Simulation summary

W2Mo2SSe7 (Pm), P substituting for Se (site 5 of 7), 1 in 14; SevenNet-l3i5+D3(BJ) (machine-learned potential); substitution energy 0.50 eV
LaPt3Si (No. 25), germanium dopant on a silicon site, on 1 of 6 sublattice sites; DFT (PBEsol) (remark: doubtful: it relaxed to a cell whose proportions differ from the given one's by over 8%); substitution energy 0.80 eV
bcc In, zinc substitutional, on 1 of 32 sublattice sites; PET-OMat-S (machine-learned potential); substitution energy 0.28 eV
WTeO6 (No. 148), molybdenum dopant on a tungsten site, biaxially strained by +1% in the ordered crystal's own (0001) plane, 1 out of 4; DFT (PBE) (remark: doubtful); substitution energy 1.00 eV
HfRu2IrO8 (No. 71), nitrogen dopant on an oxygen site (next to 1 Hf and 2 Ru), on 1 of 16 sublattice sites; DFT (PBE) (remark: doubtful: it includes the strain energy of another functional's geometry); substitution energy 2.72 eV
GaAlAs2 (P3m1), Sn substituting for Al (site 2 of 2), 1 in 8; DFT (PBEsol); substitution energy 1.44 eV
GaAl2N3 (P3m1), Si substituting for Al (site 2 of 2), 1 in 8; DFT (PBEsol); substitution energy 2.07 eV
gamma-GaSe (No. 160), mercury dopant on a gallium site (site 2 of 2), on 1 of 14 sublattice sites; DFT-LDA (remark: doubtful: it includes the strain energy of another functional's geometry); substitution energy 1.15 eV
Ga4Al2N5P (No. 156), tin dopant on an aluminum site (next to 4 N), on 1 of 8 sublattice sites; r2SCAN+rVV10; substitution energy 4.71 eV
SiPCl (No. 1), selenium dopant on a chlorine site, on 1 of 10 sublattice sites; revPBE+D3(BJ) (remark: doubtful: it includes the strain energy of another functional's geometry); substitution energy 0.86 eV
15R-SiC (No. 160), boron dopant on a carbon site (site 2 of 5), on 1 of 20 sublattice sites; DFT (PBEsol) (remark: doubtful: it includes the strain energy of another functional's geometry); substitution energy 2.05 eV
B1 AlN, indium dopant on an aluminum site, on 1 of 16 sublattice sites; PET-MAD-S 1.6 (machine-learned potential); substitution energy 4.63 eV